formula & system & theory & remark & q_Bader(attacked Zn) [e] & leaving O Bader charge [e] & net atomic charge of the molecule's Cl from Bader analysis [e] & QTAIM charge of the transferred H atom [e] \\
\hline
a-Zn₂SiO₄ & reaction Zn-O + HCl → Zn-Cl + H-O of one molecule with one Zn-O bond, site: 1.95 Å Zn–O bond (typical), attacked Zn CN 4 (O), leaving O with 1 Si and 2 Zn neighbours at 109° and 135° to the bond, end point of the reaction & r²SCAN+rVV10 & a learned potential made the glass; other bonds change too; the molecule falls apart with no barrier & 1.31 & -1.47 & -0.61 & 0.65 \\